r2SCAN predicts that CoNbSc (C2/m) has an interband part of Im ε(ω) at a photon energy of 3 eV of 20 and an interband part of Im ε(ω) at a photon energy of 5 eV of 10.